{"compound": "α-cristobalite SiO2(101) slab with single (Q3) silanols at a coverage of 4.9 nm⁻²", "system": "surface O atom (bonded to H, and to Si of the adsorbate; accepting an H bond from O, donating an H bond to O; 0.9 Å above the adsorbate-free surface's top heavy atom) beside reacted SiH2 (turned into H3OSi (with OH from the slab, on Si)), coverage 0.61 × 10¹⁴ cm⁻²", "method": "PBEsol ΔSCF on r2SCAN+rVV10 geometries", "remark": "its lab check passed, but had no case like this; other products may be lower", "binding energy E_b of the oxygen 1s level with respect to the vacuum level of the surface without adsorbates (calibrated to one measured line) [eV]": 538.16, "binding energy offset of the oxygen 1s photoemission peak from the substrate's own peak [eV]": 0.22}
{"compound": "a shorted capacitor of wurtzite AlN (0001) between W-ended WN(0001) electrodes", "system": "8 cation planes thick, NiAs-type WN strained to fit the film, abrupt single-domain model, planes counted from the interface that the polarization points away from", "method": "r2SCAN+rVV10", "remark": "not checked against measurements", "polar cation–anion off-centring along the film normal in cation layer 1 [Å]": 0.60, "polar cation–anion off-centring along the film normal in cation layer 2 [Å]": 0.60, "polar cation–anion off-centring along the film normal in cation layer 3 [Å]": 0.60, "polar cation–anion off-centring along the film normal in cation layer 4 [Å]": 0.60, "polar cation–anion off-centring along the film normal in cation layer 5 [Å]": 0.60, "polar cation–anion off-centring along the film normal in cation layer 6 [Å]": 0.60}
{"compound": "amorphous In-Ga-Zn-O (In:Ga:Zn = 2:1:2)", "system": "O atom (bonded to 2 Ga and 1 Zn at 1.87 to 2.05 Å), non-defective cell, melt-quench realization 2", "method": "HSE06 on r2SCAN geometries", "remark": "such values missed their lab check; a learned potential made the glass", "¹⁷O quadrupolar coupling constant C_Q [MHz]": 4.57}
{"compound": "alpha-quartz GeO2", "space_group": "P3121", "system": "vacancy of O next to interstitial H, charge 0, spin 1/2, about C1 symmetry, nucleus: Ge with 3 O at 1.79 to 1.81 Å, with the most spin", "method": "HSE", "remark": "this charge is never the stable one", "C_Q(⁷³Ge) [MHz]": 34.8, "electric field gradient asymmetry parameter": 0.21, "integrated spin magnetization in the atom's Voronoi volume [electrons]": 0.384, "s-projected spin magnetization within the atom's PAW sphere [electrons]": 0.188, "N_p↑ − N_p↓ in the atom's PAW sphere [electrons]": 0.104, "d contribution to the site's PAW-sphere spin magnetisation [electrons]": 0.002}
{"compound": "formation of the [Sn(OH)3]⁻ anion by H⁺ release from aqueous [Sn(OH)2(H2O)]", "method": "PBE0-D3(BJ)/SMD//B3LYP-D4 with 12 explicit outer waters", "remark": "the same calculation in ωB97M-V/SMD missed its lab check; the method's mean absolute error on like measurements is 2.2 log units", "acidity constant pK_a at 25 °C": 5.9}
{"compound": "the gas-phase dissociation GeH2(NHMe2) → GeH(NHMe2) + H", "method": "PBE0-D3(BJ)//ωB97X-D3(BJ)", "remark": "not checked against measurements", "bond cleavage energy at 0 K [eV]": 2.91}
{"compound": "amorphous In-Ga-Zn-O (In:Ga:Zn = 1:1:2)", "system": "In atom (bonded to 6 O at 2.12 to 2.35 Å), non-defective cell, melt-quench realization 6", "method": "r²SCAN", "remark": "such values missed their lab check, which had only other elements; a learned potential made the glass", "¹¹⁵In C_Q [MHz]": -222, "quadrupolar asymmetry parameter η_Q": 0.58}
{"compound": "Ta(CH3C(CH2)CH3)Br4/Al3Ta(110) (Al-terminated)", "method": "rev-vdW-DF2", "adsorbate Ta–H bond length [Å]": 2.22, "longest C-C bond length in the adsorbate [Å]": 1.56}
{"compound": "the aqueous cleavage of the B-N bond of B(OH)2-NHB(NH2)2 (a cluster model of boron nitride) by OH⁻", "system": "3 further explicit waters, etchant at 1 mol/L, associative path", "method": "PBE0-D3(BJ)/SMD//B3LYP-D4", "remark": "this method missed its lab check", "activation free energy at 25 °C (largest rise from the reactants or any earlier minimum) [kJ mol⁻¹]": 63.0, "lg(k/s⁻¹) per bond from Eyring theory at 25 °C and c(etchant) = 1 mol/L": 1.8}
{"compound": "Al5Mo intermetallic", "space_group": "R-3c, No. 167", "system": "Al_Mo-V_Mo pair", "method": "r²SCAN", "remark": "not checked against measurements; uses lower magnetic states in which it wasn't relaxed", "migration volume along c [Å3]": 4.4, "Vineyard attempt frequency along c [THz]": 310, "absolute value of the imaginary vibrational frequency at the transition state for the jump along the c axis [THz]": 3.5}
{"compound": "aqueous ligand substitution [SiO(OH)3]⁻ + C2H2O4 → [Si(C2O4)(OH)3]⁻ + H2O", "system": "ligand, in any protonation state: oxalate", "method": "LC-ωPBE-D3(BJ)/SMD//B3LYP-D4 with no outer waters", "remark": "not checked against measurements, and ωB97M-V/SMD's mean absolute error on binding constants is 8.1 log units", "logarithm of the equilibrium constant (log_10 K) at 25 °C": 12.9}
{"compound": "amorphous In-Ga-Zn-O (In:Ga:Zn = 10:1:1)", "system": "O atom (neighbours In at 2.11 Å (which has 5 O), In at 2.12 Å (6 O), In at 2.14 Å (6 O); 2.59 Å from the defect) at interstitial H (charge -1; as H on metal; nearest metals Zn at 1.8 Å, In at 2.0 Å, In at 2.1 Å, Zn at 3.2 Å and In at 3.3 Å)", "method": "r²SCAN", "remark": "not checked against measurements; a learned potential made the glass; usually not the lowest form at this charge; without the cell's charged background, about 0.2 eV higher per unit of positive charge; with the core hole its sign may differ", "initial-state O 1s binding energy relative to the average for oxygen in the defect-free film [eV]": -0.59, "ΔE_B(O 1s, initial state) with respect to the same site in the defect-free cell [eV]": -0.28}
{"compound": "fourth intermediate in the aqueous cleavage of the Si-N bond of Si(NH2)2(OH)-NHSiH3 (a cluster model of silicon nitride) by HF with acetic acid", "system": "3 further explicit waters, etchant at 1 mol/L, its parts already together, associative path; at this point: adduct", "method": "B3LYP-D4/C-PCM", "length of the Si–N bond to the leaving group [Å]": 1.950, "Si–F distance to the incoming group [Å]": 1.703, "angle between the newly formed bond and the leaving-group bond [degrees]": 91}
{"compound": "SrTiO3 with the perovskite structure", "system": "(110) film at -2% biaxial strain, space group Imm2, pseudocubic axes a ≤ b", "method": "PBEsol on r2SCAN+rVV10 geometries", "remark": "not checked against measurements", "average a-axis dynamical effective charge of strontium [e]": 2.55, "average Z*_bb(Sr) [e]": 2.55, "average Born effective charge of Sr along the c axis [e]": 2.51, "average a-axis dynamical effective charge of titanium [e]": 7.20, "average Z*_bb(Ti) [e]": 7.20, "average Born effective charge of Ti along the c axis [e]": 7.38}
{"compound": "the aqueous cleavage of the Si-N bond of SiF-NH at a corner of the cage Si4(NH)6, whose other corners bear H (a cluster model of silicon nitride) by HF2⁻", "system": "3 further explicit waters, etchant at 1 mol/L, an alternative to the lowest path found, associative path", "method": "r2SCAN-D4/SMD//B3LYP-D4", "remark": "this method missed its lab check; ωB97M-V's Si-N barriers are far below those from measured etch rates", "activation free energy at 25 °C (largest rise from the reactants or any earlier minimum) [kJ mol⁻¹]": 56.1}
{"compound": "gas-phase dissociation AlMe2(CH2Ph)⁻ → AlMe2⁻ + CH2Ph", "method": "ωB97M-V//ωB97X-D3(BJ)", "remark": "not checked against measurements", "energy change on dissociation at 0 K [eV]": 2.30}
{"compound": "amorphous In-Ga-Zn-O (In:Ga:Zn = 5:1:6)", "system": "Zn atom (bonded to 4 O; 3.78 Å from the defect) at an O vacancy (charge +2; the missing O was bonded to 1 In and 3 Zn; nearest metals Zn at 1.8 Å, Zn at 2.4 Å, Zn at 2.5 Å, Zn at 2.9 Å and In at 3.2 Å)", "method": "r²SCAN", "remark": "not checked against measurements; a learned potential made the glass; without the cell's charged background, about 0.2 eV higher per unit of positive charge; with the core hole its sign may differ", "initial-state Zn 1s binding energy relative to the average for zinc in the defect-free film [eV]": -0.23, "ΔE_B(Zn 1s, initial state) with respect to the same site in the defect-free cell [eV]": -0.31}
{"compound": "HfO2 (polar orthorhombic, Pca2_1) co-doped with Gd on 6.25% and Si on 3.12% of cation sites, with charge-compensating vacancies on 1.56% of the O sublattice", "system": "stress-free, one SQS (Hf29Gd2SiO63), homogeneous switching, polar layers become spacers and spacers become polar", "method": "r²SCAN", "remark": "the same calculation in r2SCAN+rVV10 missed its lab check; includes an atom's hop to another site; another path to the same state is lower; real films switch at far lower fields", "homogeneous-switching coercive field from the path's steepest slope, forward [MV/cm]": 14.0, "intrinsic E_c from the steepest slope of the path (backward) [MV/cm]": 9.8}
{"compound": "gaseous SiF3(acac)", "system": "name: (acetylacetonato)trifluorosilane", "method": "binary-encounter-Bethe (BEB) theory on Hartree-Fock orbitals with an ωB97M-V threshold", "remark": "not checked against measurements", "total ionization cross section at an incident electron energy of 100 eV [Å²]": 17.0, "total ionization cross section at an incident electron energy of 200 eV [Å²]": 14.8, "total ionization cross section at an incident electron energy of 500 eV [Å²]": 9.34, "total ionization cross section at an incident electron energy of 1000 eV [Å²]": 5.83}
{"compound": "Cu atom inserted into amorphous TeO2", "system": "q = +2, E_F = E_g/2 above the VBM, average of the lowest-energy sites of all cells", "method": "DD-PBE0 on r2SCAN geometries", "remark": "not checked against measurements; a learned potential made the glass", "dissolution energy with respect to a free Cu atom [eV]": -2.71}
{"compound": "an isolated pair of neutral Tc and Lu atoms", "system": "lowest electronic state found", "method": "scalar-relativistic r2SCAN", "HOMO eigenvalue at an interatomic distance of 1.4 Å [eV]": -3.64, "HOMO eigenvalue at an interatomic distance of 1.5 Å [eV]": -3.26, "HOMO eigenvalue at an interatomic distance of 1.6 Å [eV]": -2.96, "HOMO eigenvalue at an interatomic distance of 1.8 Å [eV]": -3.79, "HOMO eigenvalue at an interatomic distance of 2 Å [eV]": -3.58}
{"compound": "surface dissociation step Ti(NH)F* + * → Ti(NH)* + F* on N/Ti-terminated TiN(100)", "method": "optB88-vdW//rev-vdW-DF2", "remark": "this method puts whole depositions too far uphill", "ΔE_rxn (species adsorbed separately) [eV]": 1.42}
{"compound": "Ag/GaN(10-10) (single adatom, bare surface)", "method": "transition-state theory on rev-vdW-DF2 with r2SCAN+rVV10's prefactor", "remark": "the same calculation in r2SCAN+rVV10 missed its lab check on barriers", "surface-diffusion hop rate per path, lowest-barrier direction, 25 °C [s⁻¹]": 1.8e+07, "surface-diffusion hop rate per path, lowest-barrier direction, 100 °C [s⁻¹]": 1.9e+08, "surface-diffusion hop rate per path, lowest-barrier direction, 250 °C [s⁻¹]": 2.8e+09, "surface-diffusion hop rate per path, lowest-barrier direction, 400 °C [s⁻¹]": 1.3e+10}
{"compound": "a single Cu adatom on bare AlN(10-10)", "system": "unreacted with the surface", "method": "rev-vdW-DF2", "remark": "the same calculation in r2SCAN+rVV10 missed its lab check", "E_bind vs. free atom (> 0 if bound) [eV]": 2.14}
{"compound": "silicon (111), monolayer chlorine-terminated (one Cl per top Si atom), after 0.9 Cl per nm² are replaced by fluorine", "system": "removal of one surface atom as SiF(g), 1.15 nm² supercell", "method": "rev-vdW-DF2//r2SCAN+rVV10", "remark": "not checked against measurements; an upper bound", "lowest removal energy found among the sites, with any ligands supplied by the surface [eV]": 5.57}
{"compound": "Al(CH3)2 on the (0001) surface of cobalt", "method": "rev-vdW-DF2", "d_min(Al–Co), adsorbate Al to surface Co [Å]": 2.47, "d_min(C–Co), adsorbate C to surface Co [Å]": 2.35, "d_max(Al-C) within the adsorbate [Å]": 2.06, "d_max(C-H) within the adsorbate [Å]": 1.11}
{"compound": "splitting of SiCl2N(CH3)2* into N(CH3)2* and SiCl2* on the TaSi2(10-12) surface with silicon as the outermost layer", "method": "RPBE//rev-vdW-DF2", "remark": "the barrier may be far too high, as the path may not begin at the reactant's lowest pose", "energy barrier for the surface reaction from the adsorbed initial state [eV]": 0.96}
{"compound": "breakup of the loosely bound anionic complex BCl3(OH2)⁻ into free Cl⁻ and neutral BCl2(OH2) in vacuum", "method": "ωB97M-V//ωB97X-D3(BJ)", "remark": "not checked against measurements", "energy change on dissociation at 0 K [eV]": 2.41}
{"compound": "amorphous Al2O3 film surface with an areal OH density of 7.2/nm²", "system": "reaction [C5H7O2]* + AlMe2(OiPr) → Me* + [C5H7O2]AlMe(OiPr)* (AlMe2(OiPr) = isopropoxodimethylaluminium) at a full inhibitor layer of acetylacetone (enol) (bound by Hacac + OH* → C5H7O2* + H2O; 3.6 per nm²), surface cell area 1.11 nm²", "method": "r2SCAN+rVV10", "remark": "an unconfirmed saddle; one patch of a glass that a learned potential made; the slab has a lower form", "shorter of the two reacting Al-O distances at the TS [Å]": 2.04, "longer of the two Al-O distances involved in the reaction at the transition state [Å]": 2.16, "shorter of the two reacting C-Al distances at the TS [Å]": 2.08, "longer of the two C-Al distances involved in the reaction at the transition state [Å]": 2.39}
{"compound": "rock-salt MgO with 2 Be for Mg in 16 formula units", "system": "one quasi-random cell, (001) film at +1% biaxial strain, space group P1, pseudocubic axes a ≤ b, single domain at 0 K and fixed strain", "method": "LDA", "remark": "not checked against measurements; r2SCAN+rVV10 misses the rise in permittivity seen in real (Be,Mg)O films", "out-of-plane dielectric constant between fields of ±1 MV/cm": 8.97, "out-of-plane ΔP at 1 MV/cm (stiffer polarity) [μC/cm2]": 0.70, "stored energy density at an out-of-plane field of 1 MV/cm in the stiffer direction [J/cm³]": 0.35}
{"compound": "aqueous-phase Si–N bond breaking by HCl in silicon nitride modeled by the Si(NH2)2(OH)-NHSiH3 cluster", "system": "explicit solvation by 3 extra waters, 1 molar etchant in preassociated form, associative channel", "method": "ωB97M-V/SMD//B3LYP-D4", "remark": "this method missed its lab check", "IM3 adduct electronic energy (vs. free reactants) [kJ mol⁻¹]": -75.4, "electronic energy of the fourth transition state relative to the separated reactants (Si-N breaks and Si-Cl breaks) [kJ/mol]": -57.0, "electronic energy of the post-reaction complex with respect to the separated reactants [kJ mol⁻¹]": -110.6}
{"compound": "unmodified molybdenum (110)", "system": "ordered monolayer of the carboxylic acid C12H24O3 (R-COOH → RCOO* + ½ H2, R = 11-hydroxyundecyl)", "method": "r2SCAN+rVV10 on rev-vdW-DF2 geometries", "remark": "not checked against measurements; a small difference, which magnifies errors; at one density or more, a carboxylate has bent over, and binds through its carbon too", "differential reaction energy per molecule from 3.58 to 4.09 molecules/nm² (negative = favorable) [eV]": -2.7, "differential reaction energy per molecule from 4.09 to 4.77 molecules/nm² (negative = favorable) [eV]": -2.8}